Simulation summary

Crystal	Space group	Functional	Volume [Å³ per atom]
W4BeB4	Cmcm	DFT (PBEsol)	9.9
RhSn10Ge4SbO32	Cm	HSE06 hybrid DFT	11.2